orthorhombic CaCuO2 (Cmcm, orthorhombic)
functional: r2SCAN+U+rVV10 with independent particles and r2SCAN+U+rVV10's gap, at long wavelengths
zero-frequency birefringence at the independent-particle level: 0.747
static refractive index in the independent-particle approximation: 2.31